First-principles data

compound  space group  functional  remark  result
PbSr₄Te₅  I4/mmm, #139  DFT-PBEsol  -  hole mass (harmonic mean over directions) 0.209 m_e; shear modulus (Hill average) 21.73 GPa; Young's modulus (Hill average) 54.59 GPa; elastic constant C11 66.04 GPa; elastic constant C12 36.36 GPa
Ba2ZrPbO6  I4/m  vdW-DF-cx  doubtful  hole mass (harmonic mean over directions) 2.886 m_e
BePbN2  I-42d  mBJ+SOC  -  hole mass (harmonic mean over directions) 0.409 m_e
HgAu₂Cl₂Br₂  C2, #5  DFT-PBEsol  -  hole mass (harmonic mean over directions) 1.607 m_e
Hg4Br3Cl3I2  Fmm2  DFT (LDA)  -  hole mass (harmonic mean over directions) 0.501 m_e; highest zone-centre vibration of the computed cell 242.4 cm⁻¹
BeIn2SiN4  I-42m  DFT (LDA)  -  hole mass (harmonic mean over directions) 0.421 m_e
Sr₂P₂O₇  C2/m, #12  DFT-PBEsol  -  hole mass (harmonic mean over directions) 2.673 m_e; shear modulus (Hill average) 26.61 GPa; Young's modulus (Hill average) 71.97 GPa; Poisson's ratio (Hill average) 0.352; longitudinal speed of sound in a polycrystal 5.693 km/s
NbAlPb₂O₆  I4/m, #87  DFT (LDA)  doubtful  hole mass (harmonic mean over directions) 0.429 m_e
ordered Ba₀.₇₅Ca₀.₂₅S  Cmmm, #65  vdW-DF-C09  -  hole mass (harmonic mean over directions) 0.506 m_e
GeSnO₃  R-3c, #167  DFT (LDA)  -  hole mass (harmonic mean over directions) 1.261 m_e
Cd5Hg2S6Se  Imm2  DFT-PBEsol  doubtful: the gap is so narrow that the bands may be inverted  hole mass (harmonic mean over directions) 0.153 m_e
Cd₄SnSeTe₄  R3m, #160  DFT-PBEsol  doubtful  hole mass (harmonic mean over directions) 0.319 m_e